DFT results

crystal; space group; system; functional; result
ordered Zr0.5Hf0.5N; P-6m2, #187; in the ZrTiN2 lattice; LDA (VWN); DOS within ~0.2 eV of E_F 0.228 states/eV per atom
VTa2Si6; C222, #21; biaxially strained by -1.5% in the (001) plane; LDA; DOS within ~0.2 eV of E_F 0.417 states/eV per atom
hcp Rh; P63/mmc; -; rev-vdW-DF2; "DOS within ~0.2 eV of E_F 1.670 states/eV per atom; mean Fermi velocity ⟨v_F⟩ 4.035 10⁵ m/s"
L12 Ni3Pd; Pm-3m; spins ferromagnetic; GGA-PBE; "DOS within ~0.2 eV of E_F 1.647 states/eV per atom; spin polarisation in the vicinity of the Fermi level -80.66 %; highest spin moment of any atom 0.785 Bohr magnetons"